Computed values

DFT-r2SCAN gives an O atom (bonded to 1 Ga and 2 Zn; 2.92 Å from the defect) at interstitial H (charge -1; as H on metal; nearest metals Zn at 1.6 Å, In at 1.8 Å, Zn at 3.0 Å, Ga at 3.2 Å and In at 3.3 Å) in amorphous InGaZnO4 (cooled at 270 K/ps) (remark: not checked against measurements; a learned potential made the glass; usually not the lowest form at this charge; includes a lasting rearrangement of the glass; without the cell's charged background, about 0.2 eV higher per unit of positive charge; with the core hole its sign may differ) an O 1s BE shift (initial state only) vs. mean O BE of the defect-free film of -0.80 eV and a defect-induced initial-state shift in the O 1s binding energy of the same atom of -0.27 eV.